DFT results

With r²SCAN+U, we obtain for Mg4Ni2O8Pt [I4/mmm] a formation energy of -2.12 eV per atom.

With DFT (r2SCAN), we obtain for Ba3NSn [P4/mmm] a ρ_calc of 5.33 g/cm³, a cohesive energy Ec of 3.51 eV per atom and a total density of states (TDOS) at EF of 1.05 per eV per atom.